Calculations on Ag replacing Ti in TiNb3C2As2 (P3m1, trigonal) (sublattice concentration 1/4) with r2SCAN yield a lattice parameter a of 3.310 Å, a unit-cell parameter c of 12.03 Å, an average of the 3 shortest interatomic distances from the doping site of 2.366 Å and an atomic volume change ΔΩ/Ω0 of 1.405 %. Calculations on CdTe (P42/mnm) with r2SCAN yield a lattice parameter a of 7.973 Å, a unit-cell parameter c of 4.672 Å, a ρ of 5.368 g/cm³, an average nearest-neighbor distance ⟨dNN⟩ of 2.817 Å and a shortest interatomic distance d_min of 2.817 Å. When CdTe (phase not stated) is measured, the density is 5.87 g/cm³ (4 K). Calculations on Ca5Pd4Ag (P4/mmm) with r2SCAN yield a lattice parameter a of 3.541 Å, a unit-cell parameter c of 17.71 Å, a ρ of 5.488 g/cm³, an average nearest-neighbor distance ⟨dNN⟩ of 3.049 Å and a shortest interatomic distance d_min of 3.030 Å. With r2SCAN, we obtain for Fe replacing Co in ZrNbCoSi2 (I-4m2, tetragonal) (sublattice concentration 1/5) a lattice parameter a of 3.813 Å, a unit-cell parameter c of 10.99 Å, an average of the 8 shortest interatomic distances from the doping site of 2.603 Å and an atomic volume change ΔΩ/Ω0 of 0.387 %. Calculations on Mg2IrZn2 (C2/c) with r2SCAN yield a lattice parameter a of 9.697 Å, a unit cell dimension b of 4.842 Å and a unit-cell parameter c of 7.053 Å. Calculations on PbPoMnO6 (P312, trigonal) with r2SCAN yield a lattice parameter a of 5.252 Å and a unit-cell parameter c of 5.380 Å. With r2SCAN, we obtain for Pb replacing Si in Mg2LaSi2 (P4/mmm, tetragonal) (sublattice concentration 1/16) a lattice parameter a of 4.337 Å, a unit-cell parameter c of 5.877 Å, an average distance from the impurity site to its closest neighbour of 2.568 Å and an atomic volume change ΔΩ/Ω0 of 1.792 %. With r2SCAN, we obtain for As replacing Ru in Ru2Al3 (I4/mmm, tetragonal) (25% As substitution) a lattice parameter a of 3.151 Å, a unit-cell parameter c of 14.50 Å, an average of the 14 shortest interatomic distances from the doping site of 2.900 Å and an atomic volume change ΔΩ/Ω0 of 6.288 %. Calculations on Mo substituting for W in WCrMn4 (F-43m) (1 in 4) with PBEsol yield a lattice parameter a of 6.504 Å, an average of the 16 shortest interatomic distances from the doping site of 2.726 Å and an atomic volume change ΔΩ/Ω0 of -0.050 %. Calculations on Mn3Pd4Zn (I4/mmm, tetragonal) with r2SCAN yield a lattice parameter a of 4.092 Å and a unit-cell parameter c of 13.99 Å. With r2SCAN, we obtain for Au replacing Ag in Ca4Ag2ZnGa (R-3m, rhombohedral) (sublattice concentration 1/8) a lattice parameter a of 5.176 Å, a unit-cell parameter c of 25.46 Å, an average of the 8 shortest interatomic distances from the doping site of 3.132 Å and an atomic volume change ΔΩ/Ω0 of -0.467 %. With PBEsol, we obtain for B replacing Ge in thortveitite-type Sc2Ge2O7 (sublattice concentration 1/6) a lattice parameter a of 6.405 Å, a unit cell dimension b of 8.698 Å, a unit-cell parameter c of 4.855 Å, an average of the 4 shortest interatomic distances from the doping site of 1.494 Å and an atomic volume change ΔΩ/Ω0 of -3.264 %. With r2SCAN, we obtain for Ti substituting for Mn in L12 MnNi3 (Pm-3m) (1 in 8) a lattice parameter a of 3.552 Å, an average of the 12 shortest interatomic distances from the doping site of 2.516 Å and an atomic volume change ΔΩ/Ω0 of 0.387 %. With r2SCAN, we obtain for TaNb4CN4 (I4mm, tetragonal) a lattice parameter a of 3.114 Å and a unit-cell parameter c of 22.40 Å. Calculations on SrMgCu2Si2 (C2/m, monoclinic) with PBEsol yield a lattice parameter a of 7.174 Å, a unit cell dimension b of 4.141 Å, a unit-cell parameter c of 7.204 Å, a ρ of 4.581 g/cm³, an average nearest-neighbor distance ⟨dNN⟩ of 2.583 Å and a mean nearest-neighbour (NN) distance of copper for a coordination number of 3 of 2.404 Å. Calculations on Pd replacing In (3-fold site) in In3Se4 (R-3m, rhombohedral) (sublattice concentration 1/12) with r2SCAN+rVV10 yield a lattice parameter a of 3.974 Å, a unit-cell parameter c of 37.88 Å, an average of the 3 shortest interatomic distances from the doping site of 2.580 Å and an atomic volume change ΔΩ/Ω0 of -2.114 %.